{"compound": "ScGe3", "space_group": "Cmcm, no. 63", "system": "face: (0 1 0)", "method": "r2SCAN meta-GGA", "area fraction of {010} facets in the Wulff shape [%]": 7}